chromium metal (Cr) [Im-3m] by optB88-vdW (remark: doubtful) -> elastic stiffness constant C44 112.6 GPa, polycrystalline Poisson's ratio ν (Hill average) 0.286, longitudinal wave speed cL in a polycrystal 7.813 km s⁻¹, speed of sound (shear waves, polycrystal) 4.275 km s⁻¹, elastic-constant Debye temperature TD 628.9 K [expt.: C44 = 99 GPa (bcc, 298 K), Poisson's ratio = 0.21 (293 K), longitudinal speed of sound = 6.65 km/s (isotropic), transverse speed of sound = 4.03 km/s (isotropic), Debye temperature = 630 K (bcc)]
TiMoN2 [P-6] by PET-OMat-S (machine-learned potential) -> elastic stiffness constant C44 140.0 GPa, polycrystalline Poisson's ratio ν (Hill average) 0.295, longitudinal wave speed cL in a polycrystal 8.298 km s⁻¹, speed of sound (shear waves, polycrystal) 4.474 km s⁻¹, elastic-constant Debye temperature TD 676.7 K
In3PAs2 [P3m1] by PET-OMat-S (machine-learned potential) -> elastic stiffness constant C44 24.09 GPa, polycrystalline Poisson's ratio ν (Hill average) 0.271, calculated Vickers hardness (empirical relation) 4.179 GPa, longitudinal wave speed cL in a polycrystal 4.162 km s⁻¹, speed of sound (shear waves, polycrystal) 2.332 km s⁻¹, elastic-constant Debye temperature TD 252.8 K
GeSc2Se2Te2 [R3m] by PET-MAD-S 1.6 (machine-learned potential) -> elastic stiffness constant C44 3.54 GPa
ordered ZnSe0.5Te0.5 [R3m] by PET-OMat-S (machine-learned potential) -> elastic stiffness constant C44 19.82 GPa, polycrystalline Poisson's ratio ν (Hill average) 0.294, longitudinal wave speed cL in a polycrystal 3.846 km s⁻¹, speed of sound (shear waves, polycrystal) 2.077 km s⁻¹, elastic-constant Debye temperature TD 231.2 K
MoIrSi [F-43m] by GGA-PBE -> elastic stiffness constant C44 81.36 GPa, polycrystalline Poisson's ratio ν (Hill average) 0.363, longitudinal wave speed cL in a polycrystal 5.422 km s⁻¹, speed of sound (shear waves, polycrystal) 2.517 km s⁻¹, elastic-constant Debye temperature TD 330.0 K
face-centered cubic platinum by GGA-PBE -> elastic stiffness constant C44 64.45 GPa [expt.: C44 = 77 GPa (fcc)]
Mg2STe [R3m] by MACE-MPA-0 (machine-learned potential) -> elastic stiffness constant C44 13.09 GPa, polycrystalline Poisson's ratio ν (Hill average) 0.348, longitudinal wave speed cL in a polycrystal 4.725 km s⁻¹, speed of sound (shear waves, polycrystal) 2.279 km s⁻¹, elastic-constant Debye temperature TD 249.1 K